DFT results

We ran DFT (r2SCAN) on KPd2As2 (C2/m) and found that its r2SCAN square-wire resistivity ρ (w = 8 nm, T = 300 K) is 36.5 μΩ-cm.
We ran DFT (r2SCAN) on LaRu2Ge2 (I4/mmm) and found that its r2SCAN square-wire resistivity ρ (w = 8 nm, T = 300 K) is 21.4 μΩ-cm.
We ran DFT (r2SCAN) on MgAu5 (P-62m) and found that its r2SCAN square-wire resistivity ρ (w = 8 nm, T = 300 K) is 16.9 μΩ-cm.
When CaLaSi2H2 (Amm2) is calculated with DFT (r2SCAN), the r2SCAN square-wire resistivity ρ (w = 8 nm, T = 300 K) is 34.5 μΩ-cm.
We ran DFT (r2SCAN) on CsNa2 (Imma) and found that its r2SCAN square-wire resistivity ρ (w = 8 nm, T = 300 K) is 74.0 μΩ-cm.
We ran DFT (r2SCAN) on cubic Laves phase CuBe2 and found that its r2SCAN square-wire resistivity ρ (w = 8 nm, T = 300 K) is 22.2 μΩ-cm.
We ran DFT (r2SCAN) on Sc3Ir3SiP2 (P-62m) and found that its r2SCAN square-wire resistivity ρ (w = 8 nm, T = 300 K) is 18.7 μΩ-cm.
We ran DFT (r2SCAN) on ScSbTe (P4/nmm) and found that its r2SCAN square-wire resistivity ρ (w = 8 nm, T = 300 K) is 48.8 μΩ-cm.
When CrB-type CaSi is calculated with DFT (r2SCAN), the r2SCAN square-wire resistivity ρ (w = 8 nm, T = 300 K) is 42.2 μΩ-cm.
We ran DFT (r2SCAN) on MgIr4Al3 (Im-3m) and found that its r2SCAN square-wire resistivity ρ (w = 8 nm, T = 300 K) is 15.4 μΩ-cm and its electron thermal conductivity ke at T = 300 K is 451 W/m-K.
We ran DFT (r2SCAN) on LiMgIrAl (F-43m) and found that its r2SCAN square-wire resistivity ρ (w = 8 nm, T = 300 K) is 19.7 μΩ-cm.
We ran DFT (r2SCAN) on YSiH (I4_1/amd) and found that its r2SCAN square-wire resistivity ρ (w = 8 nm, T = 300 K) is 73.2 μΩ-cm.
We ran DFT (r2SCAN) on Pd4Cu3Zn (Im-3m) and found that its r2SCAN square-wire resistivity ρ (w = 8 nm, T = 300 K) is 27.5 μΩ-cm.
We ran DFT (r2SCAN) on LiOsBe3Si (R3m) and found that its r2SCAN square-wire resistivity ρ (w = 8 nm, T = 300 K) is 46.5 μΩ-cm.
When Sc3HgO (Pm-3m) is calculated with DFT (r2SCAN), the r2SCAN square-wire resistivity ρ (w = 8 nm, T = 300 K) is 39.6 μΩ-cm.
When BaZn2Sn2 (P4/nmm) is calculated with DFT (r2SCAN), the r2SCAN square-wire resistivity ρ (w = 8 nm, T = 300 K) is 38.2 μΩ-cm.
When Ti2O (Pnnm) is calculated with DFT (r2SCAN), the r2SCAN square-wire resistivity ρ (w = 8 nm, T = 300 K) is 41.0 μΩ-cm.
We ran DFT (r2SCAN) on CaCuZn3Al (P-6m2) and found that its r2SCAN square-wire resistivity ρ (w = 8 nm, T = 300 K) is 18.7 μΩ-cm.
When Th2PdSi3 (P6/mmm) is calculated with DFT (r2SCAN), the r2SCAN square-wire resistivity ρ (w = 8 nm, T = 300 K) is 58.9 μΩ-cm.
We ran DFT (r2SCAN) on Sr3Cu4 (R-3m) and found that its r2SCAN square-wire resistivity ρ (w = 8 nm, T = 300 K) is 23.3 μΩ-cm.
When L12 PdCu3 (Pm-3m) is calculated with DFT (r2SCAN), the r2SCAN square-wire resistivity ρ (w = 8 nm, T = 300 K) is 12.5 μΩ-cm.
When LaRuGe (P4/nmm) is calculated with DFT (r2SCAN), the r2SCAN square-wire resistivity ρ (w = 8 nm, T = 300 K) is 66.7 μΩ-cm.
When SrIrSi (P4/nmm) is calculated with DFT (r2SCAN), the r2SCAN square-wire resistivity ρ (w = 8 nm, T = 300 K) is 31.5 μΩ-cm.
We ran DFT (r2SCAN) on RbRuP (P4/nmm) and found that its r2SCAN square-wire resistivity ρ (w = 8 nm, T = 300 K) is 49.6 μΩ-cm.
When YNi (Cmcm) is calculated with DFT (r2SCAN), the r2SCAN square-wire resistivity ρ (w = 8 nm, T = 300 K) is 26.5 μΩ-cm.
We ran DFT (r2SCAN) on BaAuIn3 (I4mm) and found that its r2SCAN square-wire resistivity ρ (w = 8 nm, T = 300 K) is 31.5 μΩ-cm.
When La2RhSn4 (Amm2) is calculated with DFT (r2SCAN), the r2SCAN square-wire resistivity ρ (w = 8 nm, T = 300 K) is 72.9 μΩ-cm.
When Pd5InGe (P4/mmm) is calculated with DFT (r2SCAN), the r2SCAN square-wire resistivity ρ (w = 8 nm, T = 300 K) is 20.5 μΩ-cm.
When LiPtAl2 (Fm-3m) is calculated with DFT (r2SCAN), the r2SCAN square-wire resistivity ρ (w = 8 nm, T = 300 K) is 17.5 μΩ-cm.
When Y2AlSi2 (Immm) is calculated with DFT (r2SCAN), the r2SCAN square-wire resistivity ρ (w = 8 nm, T = 300 K) is 26.7 μΩ-cm.
When LiRhPdGe (F-43m) is calculated with DFT (r2SCAN), the r2SCAN square-wire resistivity ρ (w = 8 nm, T = 300 K) is 32.2 μΩ-cm.
When Sc2NS (P6_3/mmc) is calculated with DFT (r2SCAN), the r2SCAN square-wire resistivity ρ (w = 8 nm, T = 300 K) is 27.9 μΩ-cm.